PBEsol run on Ni6HfGe4 in P-6m2 finished: lowest optical phonon frequency at Γ (imaginary shown as negative) = 75.93 cm^-1
r²SCAN run on GeO2 in P21/c finished: lowest optical phonon frequency at Γ (imaginary shown as negative) = 18.43 cm^-1